DFT results

Formula; Method; Remark; Thermochemical threshold energy at 0 K [eV]
gas-phase dissociative electron attachment e⁻ + Rh(allyl)(CO)3 → Rh(CO)3⁻ + allyl; r²SCAN-D4//ωB97X-D3(BJ); not checked against measurements; -0.33
gas-phase ion-pair formation e⁻ + AsH2(vinyl) → AsH2⁻ + C2H3⁺ + e⁻; ωB97M-V//ωB97X-D3(BJ); not checked against measurements; 10.29
gas-phase dissociative electron attachment e⁻ + MoCl4(NEt2) → MoCl3(NEt2) + Cl⁻; B2GP-PLYP-D3(BJ)//ωB97X-D3(BJ); not checked against measurements; -1.01
gas-phase dissociative ionization e⁻ + P(NMe2) → P⁺ + NMe2 + 2 e⁻; ωB97M-V//ωB97X-D3(BJ); not checked against measurements; 13.25
the gas-phase dissociative electron attachment e⁻ + Si(CF3)Cl3 → Si(CF3)Cl2⁻ + Cl; ωB97M-V//ωB97X-D3(BJ); not checked against measurements; 1.65
the gas-phase dissociative electron attachment e⁻ + SiH2(OMe) → SiH(OMe)⁻ + H; B2GP-PLYP-D3(BJ)//ωB97X-D3(BJ); not checked against measurements; 2.00
the gas-phase dissociative electron attachment e⁻ + Se(OEt) → Se⁻ + OEt; CCSD(T)//ωB97X-D3(BJ); "not checked against measurements; a structure keeps a stray imaginary mode"; 0.43
the gas-phase dissociative electron attachment e⁻ + TiF3(NH2) → TiF3 + NH2⁻; ωB97M-V//ωB97X-D3(BJ); not checked against measurements; 2.75